Computed values

We ran rev-vdW-DF2 on the surface step CH₃C* + O* → CH₂C* + OH* on the (100) face of iridium (remark: this method missed its lab check) and found that its activation energy relative to the separately adsorbed reactants is 0.92 eV.
When the reaction SiH2SiH2* → 2 SiH2* on Si-terminated Mo3Si(110) precovered with 4.4 Cl per nm² (1.35 nm² cell) is calculated with rev-vdW-DF2 (remark: this method missed its lab check on clean surfaces' barriers; the barrier may be too high, as the path starts above the reactants' lowest state; no saddle was found on the path), the proposed-path barrier height above the adsorbed initial state is 0.57 eV, the proposed-path E_max relative to infinitely separated product adsorbates is 0.98 eV and the change in energy of the proposed path's highest point on going from the clean to the covered surface, both measured from the gas is -0.31 eV.
When the gas-phase ligand exchange WOF4 + SiCl(CH3)3 → WOClF3 + SiF(CH3)3 is calculated with r2SCAN-D4//ωB97X-D3(BJ) (remark: not checked against measurements), the H(TS) − H(separated reactants) at 298 K on the singlet (S = 0) surface is 57.1 kJ/mol.
We ran r2SCAN + T-matrix and Boltzmann transport on interstitial Zn (Znᵢ) in zincblende InAs (space group F-43m, cubic) (defects of charge +2, ignoring scattering from mobile carriers) (remark: this method missed its lab check on dopants that give free carriers; the defect's scattering is probably a little low; the host's gap nearly or wholly closes in this functional) and found that its defect density required to reduce the lattice thermal conductivity by 10% at 300 K is 1.1e+19 cm^-3 and its defect density required to reduce the lattice thermal conductivity by 50% at 300 K is 2e+20 cm^-3.
When a W–O defect pair (W_In–Oᵢ) in bixbyite In₂O₃ (space group Ia-3, cubic) (charge +1, C1 symmetry, local vibrational mode: the 5th highest of 5, mostly of atoms other than the defect's O) is calculated with r²SCAN (remark: its lab check passed, but had no case like this; may lie within the host's longitudinal optical band), the isotopic shift in harmonic frequency when the defect's ¹⁶O is replaced by ¹⁸O is -3.5 cm^-1.
When a Ca–Zr defect pair (Ca_Al–Zr_Al) in corundum (Al₂O₃) (charge +2, spin 1, about C1 symmetry, nucleus: Ca with 6 O at 2.06 to 2.37 Å, part of the defect, 4.08 Å from the atom with the most spin) is calculated with r2SCAN on HSE06 geometries (remark: the isotropic part lacks core polarization), the ⁴³Ca Fermi contact coupling is -11.8 MHz and the anisotropic ⁴³Ca hyperfine constant b (A∥ = a + 2b) is -1.77 MHz.
When an O atom (bonded to 3 In; 3.87 Å from the defect) at interstitial H (charge -1; as H on metal; nearest metals Zn at 1.7 Å, Zn at 1.8 Å, Ga at 3.1 Å, Zn at 3.1 Å and Ga at 3.2 Å) in amorphous mixed oxide of indium, gallium and zinc in the atomic proportions 3:2:1 is calculated with r²SCAN (remark: not checked against measurements; a learned potential made the glass; usually not the lowest form at this charge; without the cell's charged background, about 0.2 eV higher per unit of positive charge; with the core hole its sign may differ), the O 1s binding energy shift in the initial-state approximation, relative to the O mean in the pristine film is -0.46 eV and the initial-state contribution to the O 1s binding energy shift, referenced to the same atom with no defect present is -0.37 eV.
When the band of the Si-N stretch of NH2 bonded to Si (2 modes per cell) at the reacting site before the step N-H* + SiMe2(NMe2)2 → N-SiMe2(NMe2)* + HNMe2 on β-Si₃N₄(0001) with 6.0 NH₂/nm² and 6.0 NH/nm² (simulation cell of 1.5 nm²) is calculated with GGA-PBEsol (remark: not checked against measurements), the infrared intensity I⊥ (per cell, field perpendicular to the surface plane) is 21 km/mol.
We ran TASK on r2SCAN+rVV10 geometries on HfS2 (P-3m1) with Re on 4.17% of the Hf sites (6.2×10²⁰ cm⁻³) (bulk layered crystal, periodic array of neutral dopants, at the undoped r2SCAN+rVV10 lattice, no spin-orbit coupling) (remark: not checked against measurements) and found that its net magnetisation per impurity atom is 3 Bohr magnetons, its atom-resolved magnetic moment M(Re) is 2.41 Bohr magnetons and its magnetic moment μNN on the neighbors of Re is 0.10 Bohr magnetons.
We ran HSE06 on an O vacancy near the interface of HfO₂/SiO₂ on Si(001) (0.1 Å deep in a-HfO₂, measured from interface 3, the 2nd SiO₂/HfO₂ interface, coordinated by 2 Hf and 1 Si) (remark: one site in one model; one charge is only metastable; this method missed its lab check; includes rebonding) and found that its ΔQ (+1/0) is 9.5 amu^½ Å.
We ran DD-PBE0 on HSE06 geometries on a C–Ca defect pair (C_O–Ca_Zr) in baddeleyite (ZrO₂) (charge -1, spin 1/2, on the O site with 3 Zr at a mean 2.09 Å, about C1 symmetry, nucleus: O with 3 Zr at 2.04 to 2.16 Å, 2.74 Å from the atom with the most spin) (remark: the sign means little, as η is near 1) and found that its eQV_zz/h at the ¹⁷O nucleus is 0.49 MHz.
We ran r2SCAN ΔSCF on r2SCAN+rVV10 geometries on an N atom (bonded to 2 C and Hf) of intact adsorbed HfCp(NMe2)3 on clean Ge(100)-p(2×2) surface with asymmetric dimers (areal coverage of 0.78 per square nanometer) (remark: not checked against measurements; partly dissociated, with a bond stretched by over 18%) and found that its core-level shift of N 1s, referenced to N bonded to 2 C and Hf in isolated HfCp(NMe2)3, mean of 3 such atoms is 0.12 eV, its ground-state (initial-state) contribution to the N 1s binding-energy shift relative to N bonded to 2 C and Hf in gaseous HfCp(NMe2)3, averaged over 3 such atoms is 1.74 eV and its final-state component of the N 1s XPS shift relative to N with 2 C and Hf neighbors in gaseous cyclopentadienyltris(dimethylamido)hafnium, a mean over 3 such atoms is -1.62 eV.
We ran r²SCAN on Ga-for-Hf substitution in amorphous Hf₄₁Si₁₁N₄₈ (site average) (remark: not checked against measurements; a learned potential made the glass) and found that its substitutional defect formation energy (bulk Ga and bulk Hf reservoirs) is 3.11 eV.
When the band of the C-H stretch of CH2 bonded to three Mo (the higher in wavenumber of 2 such; one mode per cell) at the reacting site after the step Me* → CH2* + H* (earlier: Me is adsorbed alone) on pristine Mo(110) slab (simulation cell of 1.1 nm²) is calculated with GGA-PBEsol (remark: such values missed their lab check in r2SCAN+rVV10; the product may have lower forms), the harmonic normal-mode frequency is 2973 cm^-1.
When the etch step (*NH)SiF(CH3)2 + HF(g) + NH3(g) → *NH2 + NH3(g) + SiF2(CH3)2(g) (HF breaking the last Si-N back bond, with NH3 as the proton's relay) on α-cristobalite SiO2(101) with 4.9 single silanols per nm² (1.63 nm² cell) is calculated with transition-state theory on r2SCAN+rVV10 (remark: this method missed its lab check on barriers; a higher saddle may lie on the way; a proton is already shared or passed in the adsorbed state; the products lie above the transition state), the common logarithm of the rate coefficient in s⁻¹ for crossing the barrier from the adsorbed state at 25 °C is 2.9, the common logarithm of the rate coefficient in s⁻¹ for crossing the barrier from the adsorbed state at 250 °C is 7.6 and the common logarithm of the rate coefficient in s⁻¹ for crossing the barrier from the adsorbed state at 600 °C is 10.1.
When an O–Si defect pair (O_P–Si_In) in ZB InP (charge +1, spin 1/2, about Cs symmetry, nucleus: In with 4 P at 2.55 to 2.59 Å, 4.19 Å from the atom with the most spin, mean of 2 alike) is calculated with PBEsol on HSE06 geometries (remark: this charge is never the stable one), the Voronoi spin population of the atom is 0.008 electrons.
When gaseous PCl3 (name: phosphorus trichloride) is calculated with binary-encounter-Bethe (BEB) theory on G0W0 levels//ωB97X-D3(BJ) (remark: this method missed its lab check), the total electron ionization (EI) cross-section maximum is 13.4 Å².
We ran PBEsol on rescaled r2SCAN geometries on iodine trapped by the silicon vacancy in TiSi₂ (space group Cmcm, orthorhombic) (most stable of the nonequivalent Si vacancy sites) (remark: not checked against measurements; the lowest interstitial has a host atom off its site, which may take a high barrier to reach; the small cell strains the interstitial, raising its energy; includes the vacancy's move to another kind of site) and found that its common logarithm of the vacancy content per matrix atom that puts half of the I in I–vacancy complexes at 100 °C is -75.4, its common logarithm of the vacancy content per matrix atom that puts half of the I in I–vacancy complexes at 400 °C is -41.8 and its common logarithm of the vacancy content per matrix atom that puts half of the I in I–vacancy complexes at 800 °C is -26.2.
When the reaction CH3CH2OH* → CH2CH2OH* + H* on Ru(0001) precovered with 5.9 Cl per nm² (1.02 nm² cell) is calculated with RPBE//rev-vdW-DF2 (remark: the barrier may be too high, as the path starts above the reactants' lowest state; any barrier to entering the layer is left out), the saddle-point energy with respect to the gaseous reactant is 1.11 eV.
We ran r2SCAN+rVV10 on Al-doped monoclinic Hf₀.₇₅Zr₀.₂₅O₂ (P21/c) with Al on 6.25% of cation sites and charge-compensating vacancies on 1.56% of O sites (stress-free, Hf₂₃Zr₇Al₂O₆₃ SQS supercell, one configuration) (remark: not checked against measurements) and found that its relative energy with respect to the ferroelectric Pca2_1 phase is -38.8 meV per formula unit.
We ran HSE06 on Be at a substitutional site (Be_C) in cubic diamond (C) (charge -1, spin 1/2, about C3v symmetry, nucleus: C with 4 C at 1.50 to 1.55 Å, 1.5 Å from the atom with the most spin, mean of 3 alike) and found that its A(¹³C) principal value (smallest in magnitude) is -6.69 MHz, its middle principal component of the carbon-13 HFC tensor (ordered by magnitude) is -13.0 MHz, its ¹³C hyperfine tensor eigenvalue with the largest absolute value is -14.0 MHz and its core spin-polarisation contribution to the ¹³C Fermi contact term is 0.06 MHz.
When an O atom (bonded to 1 In, 1 Ga and 2 Zn at 1.92 to 2.22 Å) in amorphous mixed oxide of indium, gallium and zinc in the atomic proportions 1:4:1 (quenched structure 3, no defects) is calculated with r²SCAN (remark: such values missed their lab check; a learned potential made the glass; the sign means little, as η is near 1), the ¹⁷O QCC (C_Q) is 1.96 MHz and the EFG tensor asymmetry is 0.93.
When GaSb (F-43m) with 6.25% of the Ga atoms replaced by Ge (1.1×10²¹ cm⁻³) (periodic doping, neutral charge state, lattice vectors held at pristine r2SCAN+rVV10 values, SOC off) is calculated with LAK on r2SCAN geometries (remark: not checked against measurements), the doping-induced valence band edge shift (aligned at the host cores) is -0.067 eV, the spectral weight PKm(k) of the valence band edge state is 99 %, the Ge share of the VB edge is 1.2 %, the shift of the conduction band minimum on doping, referenced to the host atomic cores is -0.301 eV, the retained spectral weight at the conduction band minimum (CBM) is 77 % and the Ge character at the bottom of the conduction band is 9.1 %.
We ran HSE06 ΔSCF on r2SCAN+rVV10 geometries on an S atom (in a molecule with no bond to the surface; bonded to H and C; accepting an H bond from O, donating an H bond to O) of intact adsorbed HexSH on Si(100)-2×1 surface saturated with H–Si–Si–OH dimers, all oriented the same way within a row (areal coverage of 0.85 per square nanometer) (remark: its lab check passed, but had no case like this; the surface is metastable, as it has a lower form) and found that its S 2p3/2 binding energy (referenced to the vacuum level of the adsorbate-free surface, calibrated to one measured line) is 167.92 eV.
We ran LAK on r2SCAN geometries on MgZnO₂ (Pmc21) with 12.5% of the Zn sites occupied by Ga (2.6×10²¹ cm⁻³) (ordered alloy, periodically repeated neutral dopants, lattice constants fixed at the undoped r2SCAN values, no SOC) (remark: not checked against measurements) and found that its band velocity at the Fermi surface normalized to the undoped band's (corrected for the dopant array's band folding) is 1, its unfolded spectral weight at the Fermi level is 97 %, its Ga-projected weight of the band at EF is 7.5 % and its projected weight of the undoped band on the atom to be replaced, at the Fermi surface is 4.0 %.
When a S–Si defect pair (S_O–Si_Hf) in monoclinic HfO₂ (space group P2₁/c, monoclinic) (charge +1, spin 1/2, on the O site with 4 Hf at a mean 2.20 Å, about C1 symmetry, nucleus: O with 3 Hf at 2.03 to 2.15 Å, 3.14 Å from the atom with the most spin) is calculated with DD-PBE0 on HSE06 geometries (remark: this charge is never the stable one), the Fermi contact hyperfine coupling a_iso of ¹⁷O is -5.97 MHz, the ¹⁷O anisotropic HFCC A_aniso (A∥ = A_iso + 2A_aniso) is -3.96 MHz, the eQV_zz/h at the ¹⁷O nucleus is -0.62 MHz and the Voronoi spin population of the atom is 0.028 electrons.
We ran r²SCAN on an Al–Sn defect pair (Al_Ga–Sn_Ga) in beta-Ga₂O₃ (q = +1, 6-fold coordinated Ga site, host Ga–O bond lengths 1.94–2.07 Å) (remark: such values missed their lab check) and found that its initial-state O 1s BE shift vs. pristine bulk (one atom, 1.2 Å from defect center) is 0.65 eV, its initial-state O 1s BE shift vs. pristine bulk (one atom, 1.4 Å from defect center) is 0.67 eV, its O 1s ΔBE (initial state, defective minus perfect crystal, 2-atom average at 2.4 Å from the defect center) is 0.23 eV, its initial-state O 1s BE shift vs. pristine bulk (one atom, 2.5 Å from defect center) is 0.72 eV, its initial-state O 1s BE shift vs. pristine bulk (one atom, 2.6 Å from defect center) is 0.70 eV and its initial-state O 1s ΔBE referenced to the defect-free host (1 atom, distance to defect center 3.2 Å, algebraic minimum over 2 nonequivalent sites at that distance) is 0.14 eV.
We ran PBE0-D3(BJ)//ωB97X-D3(BJ) on the pre-reaction complex of the gas-phase protolysis Mo(CH₃O)₂Cl₂ + CH₃OH → Mo(CH₃O)₃Cl + HCl (triplet electronic state) (remark: not checked against measurements) and found that its H − H(separated reactants) at 298 K is -85.0 kJ/mol.
When an excess Bi atom in non-crystalline W₃₉Si₂₃N₃₈ (atom relaxed after insertion at the largest voids, unweighted mean over sites) is calculated with PBEsol on r2SCAN geometries (remark: the same calculation in r2SCAN missed its lab check; a learned potential made the glass; an estimate, as the glass settled further at some sites; the glass settled further at some sites; single hops understate the barrier to diffusion), the E_sol(TS) of the lowest-barrier hop, ref. bulk Bi is 3.46 eV.
We ran PBEsol on r2SCAN+rVV10 geometries on V-doped rutile TiO₂ (4 V on Ti sites and 1 Ti vacancy per 16 formula units) (lowest-energy configuration found, relaxed to zero stress, space group C2, parent rutile axes with a ≤ b) (remark: not checked against measurements) and found that its average oxygen Born charge along a is -2.94 e, its mean O BEC along b is -2.94 e and its ⟨Z*cc⟩ of O is -3.26 e.
We ran LAK ΔSCF on r2SCAN geometries on an O atom (neighbours Ga at 1.80 Å (which has 4 O), Ga at 1.90 Å (4 O), In at 2.20 Å (5 O); 2.41 Å from the defect) at interstitial H (charge -1; as H on metal; nearest metals Ga at 1.7 Å, In at 1.9 Å, In at 2.4 Å, Ga at 2.9 Å and Ga at 3.4 Å) in amorphous In-Ga-O with In:Ga = 1:2 (remark: not checked against measurements; a learned potential made the glass; usually not the lowest form at this charge; without the cell's charged background, about 0.2 eV higher per unit of positive charge) and found that its XPS chemical shift ΔEb of the O 1s level relative to its mean in the defect-free film is -0.56 eV.
When a F–Sc defect pair (F_O–Sc_Mg) in rocksalt MgO (charge 0, spin 1, about Cs symmetry, nucleus: O with 5 Mg at 2.05 to 2.11 Å and 1 Sc at 2.26 Å, 2.26 Å from the atom with the most spin) is calculated with HSE06 (remark: the ground state is unsure), the p-projected spin magnetization within the atom's PAW sphere is 0.007 electrons.